Calculated properties

Compound & Space group & System & Theory & Result \\
\hline
FeCl$_2$F$_6$ & R$\bar{3}$, #148 & - & SCAN+rVV10 & density of states within about 0.2 eV of the Fermi level 0.595 states/eV per atom; spin polarisation near the Fermi level 99.99 %; largest spin moment on one atom 2.373 μB \\
Ti2Nb2MoNi & P4mm & +3% biaxial strain in the (110) plane & LDA & density of states within about 0.2 eV of the Fermi level 1.051 states/eV per atom \\